DFT results

Q: What does r2SCAN+rVV10 give for polar o-HfO2 (Pca2_1) with a cation sublattice that is 12.5% W and 6.25% vacant, the vacancies compensating the W (stress-free, one SQS (Hf26W4O64), homogeneous switching, polar layers become spacers and spacers become polar)?
A: The volume per cation site (at the transition state) is 34.64 Å³ and the calculated band gap (at the transition state) is 3.22 eV.

Q: What does r²SCAN give for In incorporated on the Ga sublattice (In_Ga) in hexagonal GaN (in the q = 0 charge state) (remark: such values missed their lab check, which had only other elements)?
A: The initial-state Ga 2p binding-energy shift from the perfect crystal (mean over 10 atoms 3.2 Å from the defect's centre) is -0.02 eV and the initial-state Ga 2p binding-energy shift from the perfect crystal (one atom 5.2 Å from the defect's centre) is 0.05 eV.

Q: What does HSE06 give for P incorporated on the Si sublattice paired with an O vacancy (P_Si–V_O) in tetragonal HfSiO4 in I41/amd, no. 141 (global-minimum configuration found for each charge state) (remark: a charge isn't stable at this strain; not checked against measurements)?
A: The transition level above the valence band top at +2% biaxial strain in the (001) plane (+1/-1) is 5.713 eV.

Task: estimate the PBEsol ΔSCF on r2SCAN+rVV10 geometries result for a C atom (in CH3; bonded to 3 H, and to 3 Mo of the surface) of the adsorbed product of the step AlMe3 → AlMe2* + Me* on bare Mo(110) (coverage 0.89 per nm²) (remark: not checked against measurements; the product may have lower forms).
Answer: core-level C 1s binding-energy shift (relative to C bonded to 3 H and Al in gaseous AlMe3, after adding the adsorbate-free surface's work function) -0.45 eV

Task: estimate the LDA result for an anatase cell of 8 TiO2 units with Be occupying 1 of the Ti sites and 1 of the interstitial sites (most stable configuration found, fully relaxed cell, P1 symmetry, ideal anatase axes with a ≤ b) (remark: not checked against measurements; the cell is polar, so this may be a frozen ferroelectric's response; includes local shifts around the defects).
Answer: ionic polarization from formal charges 17.7 μC/cm²

Q: What does r2SCAN molecular dynamics give for a recoil event initiated on the silicon sublattice of cubic Si in Fd-3m, no. 227 (single 22.6 eV recoil along [-1 0.19 0] in a 144-atom cell at 0 K, 4-fold Si coordination, launched 47° from the vector to a bonded neighbour, initial line of flight passing 1.5 Å from the Si atom 4.3 Å ahead)?
A: The kinetic energy of the struck atom (at 3.64 fs) is 21.27 eV, the kinetic energy of the struck atom (at 5.51 fs) is 19.80 eV, the kinetic energy of the struck atom (at 7.46 fs) is 18.11 eV, the kinetic energy of the struck atom (at 11.63 fs) is 15.42 eV, the kinetic energy of the struck atom (at 17.2 fs) is 14.42 eV and the kinetic energy of the struck atom (at 25.25 fs) is 12.50 eV.

Q: What does GGA-PBEsol give for MoSi2 (C11b), (105)[010] symmetric tilt grain boundary (remark: not checked against measurements)?
A: The work of separation is 3.66 J/m².

Q: What does r²SCAN give for H interstitial in low-density amorphous InGaZnO4 (4.75 g/cm³) (mean of O bonded to 2 In and 1 Ga) (remark: a learned potential made the glass; not checked against measurements)?
A: The energy relative to the average O site (charge +1) is -0.02 eV.

Q: What does PBE0-D3(BJ)//ωB97X-D3(BJ) give for electron-induced dipolar dissociation (DD) of an isolated Mn(O2CH) molecule into Mn⁺ and [O2CH]⁻ (remark: not checked against measurements)?
A: The thermochemical threshold energy at 0 K is 7.65 eV.

Q: What does GGA-PBEsol give for 5-atom Pd cluster supported on α-cristobalite SiO2(101) with a single-silanol density of 4.9 nm⁻² (lowest-energy structure found, unreacted with the surface) (remark: the same calculation in r2SCAN+rVV10 missed its lab check; may include a change of the surface itself; a cluster changed between flat and heaped in this method; the flat form isn't level)?
A: The binding energy per atom against isolated adatoms (positive if bound) is 0.78 eV, the energy to detach one atom as an isolated adatom is 1.23 eV, the energy per atom relative to the bulk metal is 2.07 eV and the binding energy per atom against free atoms (positive if bound) is 2.38 eV.

Task: estimate the GGA-PBEsol result for diffusion of the Sc self-interstitial along the coincidence interface of Al3Sc(111) with Si-terminated 3C-SiC(111) (matched at 4:13 surface cells, rotated by 13.9°, SiC strained by 4.1% and 4.1%) (remark: the same calculation in r2SCAN missed its lab check; an idealized interface; the defect's lowest form includes an antisite, and might come apart).
Answer: segregation energy from the same defect in bulk Al3Sc (negative if bound) -2.36 eV

Task: estimate the LAK on r2SCAN geometries result for the 14 Zn atoms in a-InGaZnO (In:Ga:Zn = 2:2:1) (defect-free, melt-quenched sample 4) (remark: such values missed their lab check; a learned potential made the glass).
Answer: mean size of the quadrupole coupling C_Q of ⁶⁷Zn (over all) 18.2 MHz, mean size of the quadrupole coupling C_Q of ⁶⁷Zn (over the 8 bonded to 4 O) 18.5 MHz and mean size of the quadrupole coupling C_Q of ⁶⁷Zn (over the 6 bonded to 5 O) 17.9 MHz

Task: estimate the r2SCAN+rVV10//rev-vdW-DF2 result for the loss of one H atom from adsorbed CH3C(C)C(CH)CH2 to the Ru(10-15) surface, leaving CH3C(C)C(C)CH2* and H* (remark: not checked against measurements).
Answer: reaction energy (each species adsorbed separately) -0.87 eV

Q: What does r2SCAN+rVV10 give for aminated monoclinic HfO2(001), with 3.8 bridging NH2 and 3.8 bridging OH per nm² (remark: the surface is metastable, as it has a lower form; a thin slab's edges, which may be those of its other face)?
A: The valence band maximum relative to the vacuum level is -5.90 eV and the conduction band minimum relative to the vacuum level is -1.75 eV.

Q: What does rev-vdW-DF2 on r2SCAN+rVV10 geometries give for the reaction Si-O + H2 → Si-H + H-O of one molecule with one Si-O bond in amorphous silicon oxycarbide with 9% C and no H (modelled as Si42C10O64) (at one 1.7 Å bond picked for a low transition state, with the attacked Si bonded to 3 O and 1 C, and the leaving O to 2 Si at an angle of 125° to the bond) (remark: the same calculation in r2SCAN+rVV10 missed its lab check on reaction energies; the glass is a bond-switching model)?
A: The reaction energy (from the free gas and the empty glass, negative if favourable) is -0.09 eV.

Task: estimate the GGA-PBEsol result for Al ad-cluster of 6 atoms on Cu(111) (lowest-energy structure found, unreacted with the surface) (remark: the same calculation in r2SCAN+rVV10 missed its lab check; a larger cell may hold a lower, longer shape; a cluster changed between flat and heaped in this method).
Answer: binding energy per atom against isolated adatoms (positive if bound) 0.49 eV, energy to detach one atom as an isolated adatom 0.78 eV, energy per atom relative to the bulk metal -0.07 eV, binding energy per atom against free atoms (positive if bound) 3.88 eV, energy to split into adsorbed clusters of 4 and 2 atoms 1.33 eV and energy to split into adsorbed clusters of 3 and 3 atoms 1.37 eV

Task: estimate the GGA-PBEsol result for wurtzite ZnO with Mg on 16.7% of the cation sites ((0001) film at +3% biaxial strain, one quasi-random Zn40Mg8O48 cell, lowest unconstrained path found for polarization reversal in 48 formula units) (remark: not checked against measurements).
Answer: switching barrier 44.8 meV per formula unit

Task: estimate the r2SCAN-D4//ωB97X-D3(BJ) result for the gas-phase dissociative electron attachment e⁻ + Ru(CO)3(tBu-dad) → Ru(CO)2(tBu-dad)⁻ + CO (tBu-dad: 1,4-di-tert-butyl-1,4-diazabutadiene) (remark: not checked against measurements).
Answer: thermochemical threshold energy at 0 K -0.02 eV

Q: What does r2SCAN+rVV10 give for the reaction Si-OH + NH3 → Si-NH2 + H2O of one molecule with one Si-OH bond in amorphous SiO2 with one OH group to six Si (modelled as Si36O75H6) (at one 1.61 Å bond picked for a low transition state, with the attacked Si bonded to 4 O, and the leaving O to 1 H and 1 Si at an angle of 125° to the bond) (remark: this method missed its lab check on reaction energies; the glass is a bond-switching model)?
A: The reaction energy (from the free gas and the empty glass, with the by-product removed to the gas, negative if favourable) is 0.58 eV.

Q: What does RPBE//rev-vdW-DF2 give for cleavage of oxygen from surface-bound CF2C(O)CHC(CF3)O, with CF3CCHC(CF2)O and O both staying adsorbed, on θ-CuAl2(001) terminated by aluminum (remark: not checked against measurements)?
A: The reaction energy (each species adsorbed separately) is -1.42 eV.

Task: estimate the r2SCAN-D4//ωB97X-D3(BJ) result for the gas-phase reaction Hf(N(CH3)2)4 + SiH(NH2)3 → HfH(N(CH3)2)3 + Si(NH2)3(N(CH3)2) (second reactant: a molecular model of a hydride on nitride; surface modeled: silicon nitride) (remark: not checked against measurements).
Answer: reaction enthalpy at 298 K 25.3 kJ/mol

Q: What does ωB97M-V//ωB97X-D3(BJ) give for the gas-phase dissociative ionization e⁻ + GeCl2(NMe2) → GeCl2⁺ + NMe2 + 2 e⁻ (remark: not checked against measurements)?
A: The thermochemical threshold energy at 0 K is 11.28 eV.

Task: estimate the transition-state theory with Eckart tunneling on r2SCAN-D4//ωB97X-D3(BJ) result for the gas-phase reaction MoOCl4 + Si(CH3)(OSiH3)3 → MoO(CH3)Cl3 + SiCl(OSiH3)3 (second reactant: a molecular model of a methyl; surface modeled: a low-k organosilicate) (remark: not checked against measurements).
Answer: log10 of the rate constant in cm³ molecule⁻¹ s⁻¹ (100 °C, high-pressure limit) -41.9, log10 of the rate constant in cm³ molecule⁻¹ s⁻¹ (200 °C, high-pressure limit) -36.5, log10 of the rate constant in cm³ molecule⁻¹ s⁻¹ (300 °C, high-pressure limit) -33.0 and log10 of the rate constant in cm³ molecule⁻¹ s⁻¹ (400 °C, high-pressure limit) -30.5

Task: estimate the r2SCAN+rVV10 with HSE06 band edges result for interstitial F in gamma-InSe in R3m (in the growth that favours it most, with chemical potentials relative to the elements of -3.59 eV for F) (remark: a lower state may be missing; not checked against measurements).
Answer: formation energy with Fermi level at valence band top (charge -1) 0.98 eV and formation energy with Fermi level in mid gap 0.41 eV

Q: What does GGA-PBEsol give for a self-supporting film (orientation (110), thickness 2.4 nm) of cubic CoAl in Pm-3m, no. 221 (12-atomic-layer film with current flowing along [001] at 300 K) (remark: not checked against measurements)?
A: The ballistic conductance per width is 16.7 G₀/nm, the ballistic conductance per cross-sectional area is 0.539 ×10¹⁵ S/m², the ratio to the bulk's ballistic conductance per area is 1.11 and the ratio to the bulk's conductivity (at the same constant relaxation time) is 0.863.

Task: estimate the r2SCAN+rVV10 result for the reaction N-H* + SiH3Me → N-SiH2Me* + H2 (SiH3Me = methylsilane) on amorphous Si2N2O substrate exposing 1.7 NH2, 3.4 OH and 3.4 NH sites per square nanometer (supercell area of 1.18 nm²) (remark: one patch of a glass that a learned potential made; the slab has a lower form).
Answer: H-H distance at the transition state (a bond that the reaction forms) 1.66 Å, Si-N distance at the transition state (a bond that the reaction forms) 1.86 Å, N-H distance at the transition state (a bond that the reaction breaks) 1.05 Å, Si-H distance at the transition state (a bond that the reaction breaks) 2.30 Å and lower bound on the transition state's imaginary frequency 380 cm-1

Q: What does ωB97M-V without VV10//ωB97X-D3(BJ) give for gaseous RuCl(CO)4 (name: tetracarbonylchlororuthenium)?
A: The dipole moment is 3.48 D.

Q: What does r2SCAN ΔSCF on HSE06 geometries give for an Al atom (bonded to 3 O at 1.72 to 1.77 Å and 1 N at 1.87 Å; bonded to the added N; 0.5 Å into the amorphous Al2O3 from the interface) at an O vacancy with added NH (charge +2; 1.4 Å into the amorphous InGaZnO4 from the interface) in a stack of all-amorphous Al2O3-on-InGaZnO4 stack (remark: atoms' shifts narrowly missed their lab check; one small model of the interface; includes a wider rearrangement of the stack; the passivant doesn't stay bonded at the defect; the frozen core made Al's shifts 12% off in test molecules)?
A: The core-level Al 2p binding-energy shift (relative to the same atom without the defect) is 0.57 eV.

Q: What does ωB97M-V//ωB97X-D3(BJ) give for ZrH2Cl⁻ formation by gas-phase elimination of atomic H from ZrH3Cl⁻ (remark: not checked against measurements; a ground state's spin is unsure)?
A: The dissociation energy at 0 K is 3.19 eV.

Task: estimate the r2SCAN+rVV10 result for a C atom (bonded to H and 2 C; one of 5 alike) of intact adsorbed aniline on clean (001) face of TiSi2 in the C54 structure (adsorbate coverage of 0.64 per nm²) (remark: the thin slab distorts; the surface is metastable, as it has a lower form; a bond of the surface opens).
Answer: bond length C-H 1.08 Å, shortest bond length C-C 1.39 Å, longest bond length C-C 1.40 Å and height above the adsorbate-free surface's top heavy atom 2.5 Å

Q: What does LDA on r2SCAN+rVV10 geometries give for an unsupported (001) nanosheet comprising 6 cationic layers of orthorhombic Pca21-Hf0.5Zr0.5O2 (polar axis c, Hf and Zr in alternate planes, 1×2 cell, with 2 × (OH⁻ added on the positive face and H⁺ added on the negative face), doped with 1 La for Hf and 1 interstitial H per 53 Å² cell, dopants in the outermost cation layer at the polarization's positive face) (remark: the same calculation in r2SCAN+rVV10 missed its lab check; includes a lasting rearrangement of the host with the dopants in the middle)?
A: The segregation energy from the film's middle (negative if favorable) is -1.516 eV per La.

Q: What does RPBE on r2SCAN+rVV10 geometries give for a shorted capacitor of tetragonal (P4mm) BaTiO3 (001) between SrO-ended SrRuO3(001) electrodes (17 cation planes thick, ending in TiO2, at -1% biaxial strain, cubic perovskite SrRuO3 strained to fit the film, abrupt single-domain model) (remark: not checked against measurements; sensitive to spin; a band edge is near the Fermi level in r2SCAN+rVV10, so carriers may spill into the film)?
A: The out-of-plane electric field in the film (negative if it opposes the polarization) is -2.8 MV/cm.